- low-density amorphous structure of InGaZnO4 at 4.75 grams per cubic centimetre, O atom (bonded to 2 Ga and 1 Zn; 2.97 Å from the defect) at interstitial H (charge -1; as a hydroxyl; nearest metals Ga at 2.4 Å, Zn at 2.6 Å, In at 2.6 Å, Ga at 3.0 Å and Ga at 3.1 Å): DFT (r2SCAN) (remark: such values missed their lab check; a learned potential made the glass; metals trap two of the electrons, and in HSE06 such forms are almost never as stable as charge +1; includes a lasting rearrangement of the glass) ¹⁷O C_Q 4.78 MHz, electric field gradient asymmetry parameter 0.67